NaVWO6 (P3) | DFT (r2SCAN) | energy above the convex hull of competing phases: 39 meV per atom
Ag3F2 (C2/m) | hybrid DFT (HSE06) | energy above the convex hull of competing phases: 23 meV per atom
chalcopyrite copper gallium disulfide | DFT (r2SCAN) | energy above the convex hull of competing phases: -68 meV per atom
Ba2Sc4Ac2O11 (Pmmm) | DFT-PBE | energy above the convex hull of competing phases: 0 meV per atom